First-principles data

Within r2SCAN+rVV10, a surface Co atom (bonded to 7 Si, and to S of the adsorbate; 0.3 Å below the adsorbate-free surface's top heavy atom) beside intact adsorbed MeSH on clean Si-Co-Si trilayer-terminated CoSi2(111) (coverage 0.91 per nm²) is found to have a shortest bond length Co-Si of 2.29 Å, a longest bond length Co-Si of 2.53 Å and a bond length Co-S (to the adsorbate) of 2.24 Å.